[r2SCAN meta-GGA] PtCoFeV (space group No. 47): volume = 13 Å^3/atom
[r2SCAN+rVV10] Au2PoS (space group No. 8): volume = 24 Å^3/atom
[r2SCAN meta-GGA] IrFeZrHf (space group No. 216): volume = 17 Å^3/atom
[r2SCAN+U] PuCoCsCl6 (space group No. 5): volume = 35 Å^3/atom
[r2SCAN+rVV10] C16H15N3S2 (space group No. 2): volume = 10 Å^3/atom
[r2SCAN+rVV10] TlRb4I5 (space group No. 71): volume = 47 Å^3/atom
[r2SCAN meta-GGA] Ir2KGeP (space group No. 107): volume = 21 Å^3/atom
[r2SCAN meta-GGA] VU2S6 (space group No. 14): volume = 20 Å^3/atom